{"formula": "ordered WSe1.5Te0.5", "case": "2D sheet, under an in-plane biaxial strain of +3.2%", "xc": "hybrid DFT (HSE06)", "theoretical band gap [eV]": 1.6}
{"formula": "HfSnS2Se2", "sg": "P3m1", "xc": "PET-MAD-S 1.6+D3(BJ) (machine-learned potential)", "cell volume per atom [Å3/atom]": 24}
{"formula": "MnCoSb4", "sg": "P2/m", "case": "-1% uniaxial strain parallel to [100]", "xc": "DFT (PBEsol)", "N(E) within ~0.2 eV of EF [states/eV per atom]": 0.485, "spin polarisation near the Fermi level [%]": -35.86, "maximum atom-resolved spin moment [Bohr magnetons]": 2.106, "ΔE vs. the undeformed cell [meV/atom]": 0.528, "σ_uniaxial (tensile > 0) [GPa]": -0.888}
{"formula": "zincblende InSb", "observed": "bulk modulus 47 GPa (zincblende)", "xc": "DFT (PBE)", "bulk modulus K [GPa]": 37}